Calculated properties

When NiRh3Pt12 (P4/mmm) is calculated with r²SCAN, the net moment is 0.5 μB per atom.

When V3ZnC (Cmcm) is calculated with r²SCAN, the net moment is 0.0 μB per atom.